DFT results

crystal & symmetry & system & functional & result & experimental value \\
\hline
Sc2NH & P3m1 & - & PBEsol & bulk modulus 125 GPa & - \\
Mg3O(OH)4 & P-3m1 & - & HSE06 & theoretical least direct gap 5.84 eV & - \\
SrMg9Au2 & I41/amd & - & r2SCAN & density 4.26 g/cm³; energy above competing phases 16 meV/atom; cohesive energy 2.31 eV/atom; states at Fermi level 0.46 per eV per atom & - \\
BaAg2HgF6 & Cmmm & - & r2SCAN & net magnetic moment 0.00 μB/atom & - \\
Tm2NiAs2 & P63/mmc & - & r2SCAN & density 9.23 g/cm³; energy above competing phases 28 meV/atom; states at Fermi level 0.21 per eV per atom & - \\
Pd5Te & C2/m & (111) surface & r2SCAN & work function 4.76 eV & - \\
Ca2Nb2O7 & P21/c & - & r2SCAN & theoretical band gap 4.49 eV & Ca2Nb2O7 (phase not stated): band gap 4.3 eV (powder) \\
InSn3Bi & P21/m & - & the RPA on formation and cohesion (on r²SCAN's orbitals) & cohesive energy by the RPA 2.89 eV per atom & - \\
Ge3As2P & C2/m & - & r2SCAN & electronic permittivity by r2SCAN 10.28 & - \\
LuCuO2 & R-3m & - & r2SCAN & theoretical band gap 0.80 eV & - \\
Ga2Se3 & R-3m & - & HSE06 & theoretical band gap 0.12 eV & Ga2Se3 (phase not stated): band gap 1.9 eV \\
Y2Ge5 & Pmmn & dilute In impurity & r2SCAN & heat of solution of In 0.11 eV; heat of solution of In at saturation 0.11 eV; change of volume by one atom of In 8.3 Å³ & - \\
TiSnO3 & R-3 & - & HSE06 & net magnetic moment 0.00 μB/atom & - \\
LaMgB3O7 & Cmme & - & r2SCAN & shear modulus 124 GPa; Young's modulus 308 GPa & - \\
Ag2Al2TeSe3 & C2 & - & G0W0 from r²SCAN (with r²SCAN's spin-orbit coupling added) & theoretical least direct gap by G0W0 with spin-orbit coupling 2.43 eV; theoretical excess of the least direct gap over the band gap by G0W0 with spin-orbit coupling 0.00 eV & - \\
MnIr3Al4 & Pmmm & - & r2SCAN & volume 13.5 Å³/atom & - \\